r2SCAN on a learned potential's geometries run on added carbon atom in amorphous W2C, mean over cells (remark: an unconverged hop may be higher; exchange with the host's own atoms wasn't searched, and may be easier; a learned potential made the glass) finished: mean hop length along the easiest endless path = 1.4 Å
r2SCAN on a learned potential's geometries run on added carbon atom in amorphous WN, mean over cells (remark: a lower path may have been missed; an unconverged hop may be higher; a learned potential made the glass) finished: mean hop length along the easiest endless path = 1.1 Å